DFT results

alpha-LiAlO2 (R-3m), +2.4% uniaxial strain along [1-100], other dimensions held | vdW-DF-C09 | E$_{strain}$ 5.665 meV per atom | σ (uniaxial, tension positive) 8.978 GPa
Tl$_{3}$AsS$_{3}$ (R3m), ε$_{biax}$ = -1% in the (11-20) plane | HSE06@PBE | computed energy gap 1.20 eV
In4TeSeS2 (Pm) | DFT (LDA) | computed minimum vertical band gap 1.040 eV
In4AlSb5 (Cm) | PET-OMat-S (machine-learned potential) (remark: without LO-TO splitting) | highest optical phonon frequency at Γ 281 cm-1
Mg$_{2}$GeO$_{2}$Se$_{2}$ (Cm), [010] axis strained uniaxially by -1.5% | HSE06@PBE | computed minimum vertical band gap 1.625 eV
BN, 2D slab | SCAN | computed energy gap 5.21 eV
Sn$_{2}$ZrPtS$_{4}$Se$_{4}$, 2D slab, uniaxial strain of +0.75% in the sheet plane, transverse to the shortest primitive vector | PBE0@PBE | computed energy gap 1.75 eV
CuGa4 (Im-3m) | PET-OMat-S (machine-learned potential) | enthalpy of formation 0.07 eV per atom
tantalum tungsten nitride Ta$_{5}$WN$_{3}$ (Cm) | DFT (r2SCAN) | average volume per atom 13.2 Å³ per atom
ScInAl2N4 (P2/m), +2% biaxial strain in the (001) plane, other dimensions held | PET-OMat-S (machine-learned potential) | E$_{strain}$ 12.60 meV per atom | mean in-plane normal stress in the tension-positive convention 9.345 GPa
lanthanum yttrium aluminum sulfide LaYAl$_{2}$S$_{6}$ (R32) | SevenNet-l3i5 (machine-learned potential) | lowest ω$_{opt}$(Γ) (< 0 if imaginary) -123.1 cm-1
Ga$_{3}$Sb$_{2}$N (Cc) | DFT (PBEsol) (remark: doubtful) | DOS near E$_{F}$ (about ±0.4 eV) 0.073 states/eV per atom